{"compound": "Nb on Ir's site in amorphous Ir45Ta55", "system": "mean over sites", "method": "PBEsol on r2SCAN geometries", "remark": "not checked against measurements; a learned potential made the glass; some hops end in hardly any well; only 1 site gave a value; sites were chosen for an easy hop of the host's atom", "barrier to jump into a neighbouring Ir vacancy [eV]": 0.18}